Computed values

Q: What does HISS give for Ga2SnGeSe2 (space group Cm) (remark: doubtful: it includes the strain energy of another functional's geometry)?
A: The excess enthalpy over a mechanical mixture of R-3m GaGeSe and R-3m GaSnSe is -7.421 meV atom⁻¹.